First-principles data

| crystal | space group | case | theory | work function Φ [eV] |
|---|---|---|---|---|
| Ga2 Ti1 Zr2 | P4/mbm | (100) face, 7.0 Å thick | r2SCAN+D3(BJ)-ATM | 3.8 |